Formula & Case & Theory & Distance between the aluminum solute and its closest nickel neighbor [angstrom] & Distance between the aluminum solute and its closest silicon neighbor [angstrom] & Bader charge of the Al solute [e] & Site volume of the Al solute from Voronoi tessellation [Å^3] \\
\hline
Al replacing Si at the (011) twin boundary in NiSi with the MnP structure & most stable site, one solute atom per 0.66 nm² & r2SCAN & 2.38 & 2.63 & 1.97 & 13.2 \\